Simulation summary

| crystal | space group | case | theory | remark | result | lab value |
|---|---|---|---|---|---|---|
| tetragonal Ir2 Ta1 Zr1 | P4/mmm, No. 123 | ruthenium substitutional on iridium (Ru_Ir), 1/16 substitution | DFT-r2SCAN | - | cell length a 3.002 angstrom; c-axis length 7.476 angstrom; average bond length at the dopant site (12 nearest neighbors) 2.886 angstrom; change in average atomic volume 0.211 % | - |
| cubic Cs2 F6 Si1 | Fm-3m, No. 225 | antimony substitutional on silicon (Sb_Si), 1/4 substitution | DFT-r2SCAN | - | cell length a 8.972 angstrom; average bond length at the dopant site (6 nearest neighbors) 2.037 angstrom; change in average atomic volume 2.963 % | - |
| tetragonal As2 Cu1 Ga3 Se2 | P-4m2, No. 115 | sulfur substitutional on arsenic (S_As), 1/8 substitution | DFT-r2SCAN | - | cell length a 3.994 angstrom; c-axis length 11.23 angstrom; average bond length at the dopant site (4 nearest neighbors) 2.471 angstrom; change in average atomic volume 0.445 % | - |
| cubic Mg6 O8 Sn1 | Fm-3m, No. 225 | silver substitutional on magnesium (Ag_Mg), 1/24 substitution | DFT-HSE06 | - | cell length a 8.571 angstrom; average bond length at the dopant site (6 nearest neighbors) 2.255 angstrom; change in average atomic volume 1.340 % | - |
| orthorhombic Ba1 Hf1 S3 | Cmmm, No. 65 | selenium substitutional on sulfur (Se_S) (6-fold site), 1/18 substitution | DFT-r2SCAN | - | cell length a 6.953 angstrom; b-axis length 14.69 angstrom; c-axis length 4.964 angstrom; average bond length at the dopant site (2 nearest neighbors) 2.697 angstrom; change in average atomic volume 1.109 % | - |
| rhombohedral Ga2 Ir2 Ta2 Zr1 | R-3m, No. 166 | - | DFT-r2SCAN | - | cell length a 4.322 angstrom; c-axis length 23.59 angstrom; calculated density 12.75 g/cc; average nearest-neighbor distance 2.647 angstrom; shortest interatomic distance 2.599 angstrom | - |
| orthorhombic Cu1 Na1 Te3 Zr1 | Pnma, No. 62 | bismuth substitutional on tellurium (Bi_Te) (next to 2 Na and 3 Zr), 1/24 substitution | DFT-r2SCAN | - | cell length a 14.79 angstrom; b-axis length 4.084 angstrom; c-axis length 11.05 angstrom; average bond length at the dopant site (5 nearest neighbors) 3.084 angstrom; change in average atomic volume 0.094 % | - |
| NbV2C | Cmcm | - | DFT-r2SCAN | - | cell length a 3.087 angstrom; b-axis length 8.871 angstrom; c-axis length 6.918 angstrom; calculated density 7.250 g/cc; average nearest-neighbor distance 2.246 angstrom; shortest interatomic distance 2.175 angstrom | - |
| triclinic ordered Cd₀.₅Hg₀.₅Se | P1, No. 1 | aluminum substitutional on mercury (Al_Hg) (site 1 of 2), 1/8 substitution | DFT-r2SCAN | - | cell length a 4.356 angstrom; b-axis length 7.518 angstrom; c-axis length 7.535 angstrom; average bond length at the dopant site (4 nearest neighbors) 2.429 angstrom; change in average atomic volume -0.490 % | - |
| TiPdNiGa | F-43m | - | DFT-r2SCAN | - | cell length a 6.042 angstrom; calculated density 8.514 g/cc; average nearest-neighbor distance 2.616 angstrom; shortest interatomic distance 2.616 angstrom | - |
| Ge2Si5C5 | P3m1 | - | DFT-r2SCAN | - | cell length a 3.195 angstrom; c-axis length 16.64 angstrom | - |
| pyrochlore Gd₂Sn₂O₇ | - | silicon substitutional on oxygen (Si_O) (next to 4 Gd), 1/28 substitution | DFT-PBEsol | - | cell length a 10.57 angstrom; average bond length at the dopant site (4 nearest neighbors) 2.524 angstrom; change in average atomic volume 3.326 % | - |
| ordered Hg₀.₅Zn₀.₅Se | - | slab cut parallel to the (100) plane, ~11 Å thick ({10-10} of the parent hexagonal lattice) | DFT-PBEsol | - | cell length a 6.809 angstrom; b-axis length 8.311 angstrom; average nearest-neighbor distance 2.450 angstrom; vertical distance between the top and bottom atoms 8.911 angstrom | - |
| VIr3 | Pm-3m | In substituting for Ir, 1 in 24 | DFT-PBEsol | - | cell length a 3.810 angstrom; average bond length at the dopant site (12 nearest neighbors) 2.766 angstrom; change in average atomic volume 1.278 % | - |
| CdO | Pmmn | - | DFT-r2SCAN | doubtful | cell length a 3.746 angstrom; b-axis length 11.39 angstrom | - |
| cubic N12 P6 S1 Zn4 | I-43m, No. 217 | - | DFT-r2SCAN | - | cell length a 8.177 angstrom | a = 8.227 Å (cubic) |
| tetragonal Au4 Ga3 La2 Sb1 | P-4m2, No. 115 | arsenic substitutional on antimony (As_Sb), 1/4 substitution | DFT-r2SCAN | - | cell length a 4.474 angstrom; c-axis length 10.86 angstrom; average bond length at the dopant site (4 nearest neighbors) 2.665 angstrom; change in average atomic volume -0.835 % | - |
| ZrPt6Cu | P4/mmm | - | DFT-r2SCAN | - | cell length a 3.958 angstrom; c-axis length 7.838 angstrom | - |
| rhombohedral Fe8 Mg1 Sc3 | R3m, No. 160 | - | DFT-r2SCAN | - | cell length a 4.987 angstrom; c-axis length 24.44 angstrom | - |
| monoclinic Al2 Au2 La1 Zn1 | C2/m, No. 12 | nickel substitutional on gold (Ni_Au), 1/8 substitution | DFT-r2SCAN | - | cell length a 7.561 angstrom; b-axis length 4.369 angstrom; c-axis length 7.206 angstrom; average bond length at the dopant site (7 nearest neighbors) 2.541 angstrom; change in average atomic volume -1.520 % | - |
| triclinic Ga10 In3 P15 Zn2 | P1, No. 1 | short dopant–dopant distance | DFT-r2SCAN | - | cell length a 8.706 angstrom; b-axis length 8.792 angstrom; c-axis length 10.34 angstrom; d_min(Zn–Zn) 3.825 angstrom | - |
| Ba2ZnO3 | C2/c | Sb substituting for Zn, 1 in 4 | DFT-r2SCAN | - | cell length a 5.891 angstrom; b-axis length 11.58 angstrom; c-axis length 12.71 angstrom | - |
| tetragonal La1 Rh1 Sn5 | P4/mmm, No. 123 | antimony substitutional on tin (Sb_Sn) (11-fold site), 1/20 substitution | DFT-r2SCAN | doubtful: the cells may differ in a second way, such as a distortion that only some of them made, so their differences needn't come from the stated change | cell length a 4.695 angstrom; c-axis length 7.947 angstrom; average bond length at the dopant site (11 nearest neighbors) 3.278 angstrom; change in average atomic volume 0.979 % | - |
| triclinic Cd3 S1 Te2 | P1, No. 1 | - | DFT-r2SCAN | - | cell length a 4.475 angstrom; b-axis length 7.758 angstrom; c-axis length 11.84 angstrom | - |
| cubic Cl2 K1 Tl1 | Fm-3m, No. 225 | - | DFT-HSE06 | - | cell length a 7.708 angstrom; calculated density 4.559 g/cc; average nearest-neighbor distance 3.338 angstrom; shortest interatomic distance 3.338 angstrom | - |
| In6N2P3Sb | Pm | - | DFT-r2SCAN | - | cell length a 5.686 angstrom; b-axis length 3.985 angstrom; c-axis length 12.25 angstrom | - |
| HfNbTe4 | P-3m1 | Al substituting for Nb, 1 in 4 | r2SCAN+D3(BJ) | - | cell length a 3.890 angstrom; c-axis length 13.40 angstrom; average bond length at the dopant site (6 nearest neighbors) 2.790 angstrom; change in average atomic volume 2.053 % | - |
| CrRh3 | I4/mmm | - | DFT-PBEsol | - | cell length a 3.741 angstrom; c-axis length 7.465 angstrom; calculated density 11.47 g/cc; average nearest-neighbor distance 2.642 angstrom; shortest interatomic distance 2.642 angstrom | - |
| tetragonal Al1 Rh4 Ti1 Zn2 | P4/mmm, No. 123 | tantalum substitutional on titanium (Ta_Ti), 1/4 substitution | DFT-r2SCAN | - | cell length a 4.237 angstrom; c-axis length 6.058 angstrom; average bond length at the dopant site (8 nearest neighbors) 2.627 angstrom; change in average atomic volume 0.680 % | - |
| TiTcPtAl | F-43m | Ge substituting for Al, 25% Ge | DFT-r2SCAN | - | cell length a 6.138 angstrom; average bond length at the dopant site (8 nearest neighbors) 2.668 angstrom; change in average atomic volume 0.459 % | - |
| orthorhombic Ca2 O4 Sn1 | Pbam, No. 55 | phosphorus substitutional on oxygen (P_O) (4-fold site), 1/16 substitution | DFT-HSE06 | - | cell length a 5.841 angstrom; b-axis length 10.02 angstrom; c-axis length 3.287 angstrom; average bond length at the dopant site (4 nearest neighbors) 2.605 angstrom; change in average atomic volume 5.578 % | - |
| rhombohedral I2 La2 Sn1 | R-3m, No. 166 | yttrium substitutional on lanthanum (Y_La), 1/14 substitution | r2SCAN+D3(BJ) | - | cell length a 4.608 angstrom; c-axis length 32.60 angstrom; average bond length at the dopant site (6 nearest neighbors) 3.151 angstrom; change in average atomic volume -0.957 % | - |